First-principles data

[RPBE//rev-vdW-DF2] reaction Cu(acac)2* + O* → Cu(acac)* + CH3C(O)2CHC(CH3)O* on Cu(111), acac: acetylacetonate (remark: the saddle is only one stage's, and another may be higher; DFT didn't follow the whole path): energy barrier measured from the isolated adsorbed reactants = 1.21 eV
[harmonic transition-state theory on optB88-vdW//rev-vdW-DF2] Si2H6* → 2 SiH3* on Si-terminated NiSi2(111) (remark: the same calculation in rev-vdW-DF2 missed its lab check on barriers; a lower path, on which other bonds change too, may exist): 200 °C forward rate constant, log10(k/s⁻¹) = 2.3, 300 °C forward rate constant, log10(k/s⁻¹) = 4.0, 400 °C forward rate constant, log10(k/s⁻¹) = 5.1, log₁₀(k_−1/s⁻¹), reverse step, per site with θ = 1 for each reacting adsorbate, T = 300 °C = -4.8, log10 of the reactive sticking coefficient at 300 °C = -7.6
[LAK on r2SCAN geometries] ZnO in the P63mc structure containing 5.9×10²⁰ hafnium impurities per cubic centimeter on 1.39% of the zinc lattice positions, periodic array of neutral dopants, at the undoped r2SCAN lattice, no spin-orbit coupling (remark: not checked against measurements): cell volume times rms matrix element of the dopant potential between conduction states separated by 0.40 Å⁻¹ and lying 0.54 eV from the band edge = 90 eV Å³
[transition-state theory on r2SCAN+rVV10] amorphous Al2O3 with 7.2 F/nm², ligand transfer F* + Hacac → acac* + HF, which hands acac to a top Al atom (originally bonded to 2 O and 2 F), 1.11 nm² cell (remark: this method missed its lab check on barriers; a higher saddle may lie on the way; one patch of a glass that a learned potential made; the barrier may be largely the molecule's release from another site; the surface is metastable, as it has a lower form): base-10 logarithm of the forward rate per unoccupied site in s⁻¹, from the gas at 1 Torr, 350 °C = 3.1, common logarithm of the elementary-step rate constant in s⁻¹ at 150 °C, referenced to the adsorbed state = -1.3, common logarithm of the elementary-step rate constant in s⁻¹ at 250 °C, referenced to the adsorbed state = 1.3, common logarithm of the elementary-step rate constant in s⁻¹ at 350 °C, referenced to the adsorbed state = 3.1
[B3LYP-D4/C-PCM] fourth transition state in the aqueous cleavage of the Si-N bond of Si(NHSiH3)(NH2)2-NH2 (a cluster model of silicon nitride) by water, 3 further explicit waters, in pure water, associative path; at this point: Si-N breaks: Si–N distance to the leaving group = 2.696 Å, imaginary frequency magnitude = 94 1/cm
[RPBE//rev-vdW-DF2] the reaction MoOI2* → MoOI* + I* on Mo(110) precovered with 10.7 O per nm², 1.12 nm² cell (remark: this method puts whole depositions too far uphill; the layer rearranges into a higher form than its reference, and a lower one may exist; an adsorbed state may be short-lived; the layer has a lower arrangement that the search missed): ΔE_rxn (species adsorbed separately) = -0.46 eV
[HSE06 on r2SCAN geometries] In-Ga-O in the amorphous phase (In:Ga at. ratio 1:2), In atom (bonded to 4 O at 2.02 to 2.13 Å), defect-free, quenched sample 1 (remark: such values missed their lab check, which had only other elements; a learned potential made the glass; the sign means little, as η is near 1): ¹¹⁵In nuclear quadrupole coupling constant (C_Q) = 275 MHz
[HSE06 on r2SCAN geometries] amorphous In-Ga-Zn-O (In:Ga:Zn = 2:1:1), O atom (bonded to 2 In and 2 Ga; 3.89 Å from the defect) at interstitial H (charge +1; as a hydroxyl; nearest metals In at 2.6 Å, Ga at 2.6 Å, In at 2.7 Å, Ga at 2.8 Å and In at 2.8 Å) (remark: such values missed their lab check; a learned potential made the glass): ¹⁷O quadrupolar coupling constant C_Q = 2.12 MHz
[PBEsol + transition-state theory with r2SCAN vibrations] ScAl [Pm-3m], Sc on Al's site paired with one Al vacancy (remark: the same calculation in r2SCAN missed its lab check on diffusion in compounds): base-10 logarithm of the defect diffusivity in cm²/s at 300 °C = -16.3
[LDA] SnS-structured monolayer GeSe, at +4% strain along the zigzag axis with the other axis held, relaxed from a polar start (remark: not checked against measurements; another form is lower than the polar one): VBM relative to the vacuum level above = -4.817 eV, CBM energy referenced to the top-surface vacuum level = -3.884 eV
[ωB97X-D3(BJ)] exit-channel complex of the gas-phase WOCl4 + AlH(CH3)2 → WH(O)Cl3 + Al(CH3)2Cl ligand exchange, singlet: W–Cl distance (bond broken in the reaction) = 2.67 Å, MBO(W–Cl) for the bond broken during the reaction = 0.42, Al–H distance (bond broken in the reaction) = 3.29 Å, MBO(Al–H) for the bond broken during the reaction = 0.00, d(W–H) for the bond formed by the reaction = 1.69 Å, Mayer bond order for the tungsten–hydrogen bond established in the course of the reaction = 0.92
[ωB97M-V//ωB97X-D3(BJ)] gas-phase dissociative ionization e⁻ + SiHMeCl → SiMeCl + H⁺ + 2 e⁻ (remark: not checked against measurements): thermochemical threshold Eth(0 K) = 15.74 eV